With r2SCAN+rVV10, we obtain for YMo6Te8 in R-3 a spectral reflectance R(λ) at 450 nm of 45 %, a spectral reflectance R(λ) at 550 nm of 45 %, a spectral reflectance R(λ) at 633 nm of 43 % and a spectral reflectance R(λ) at 650 nm of 43 %.
Calculations on Mo4Nb3Ti in Pmmm with r²SCAN yield a spectral reflectance R(λ) at 450 nm of 56 %, a spectral reflectance R(λ) at 550 nm of 55 %, a spectral reflectance R(λ) at 633 nm of 58 % and a spectral reflectance R(λ) at 650 nm of 58 %.
With r²SCAN, we obtain for AuGaY in Imm2 a spectral reflectance R(λ) at 450 nm of 42 %, a spectral reflectance R(λ) at 550 nm of 48 %, a spectral reflectance R(λ) at 633 nm of 51 % and a spectral reflectance R(λ) at 650 nm of 52 %.
Calculations on Sc5Mg2Pt2In in P4/mbm with r²SCAN yield a spectral reflectance R(λ) at 450 nm of 48 %, a spectral reflectance R(λ) at 550 nm of 50 %, a spectral reflectance R(λ) at 633 nm of 49 % and a spectral reflectance R(λ) at 650 nm of 49 %.
Calculations on GaSnSr in P6_3/mmc with r²SCAN yield a spectral reflectance R(λ) at 450 nm of 54 %, a spectral reflectance R(λ) at 550 nm of 56 %, a spectral reflectance R(λ) at 633 nm of 53 % and a spectral reflectance R(λ) at 650 nm of 54 %.
Calculations on Ag4La3Pd2 in C2/m with r²SCAN yield a spectral reflectance R(λ) at 450 nm of 42 %, a spectral reflectance R(λ) at 550 nm of 45 %, a spectral reflectance R(λ) at 633 nm of 53 % and a spectral reflectance R(λ) at 650 nm of 55 %.
Calculations on InNi2Zn in Fm-3m with r²SCAN yield a spectral reflectance R(λ) at 450 nm of 24 %, a spectral reflectance R(λ) at 550 nm of 44 %, a spectral reflectance R(λ) at 633 nm of 55 % and a spectral reflectance R(λ) at 650 nm of 55 %.
Calculations on Ca2Pt4ZnSi3 in P-4m2 with r²SCAN yield a spectral reflectance R(λ) at 450 nm of 48 %, a spectral reflectance R(λ) at 550 nm of 55 %, a spectral reflectance R(λ) at 633 nm of 63 % and a spectral reflectance R(λ) at 650 nm of 64 %.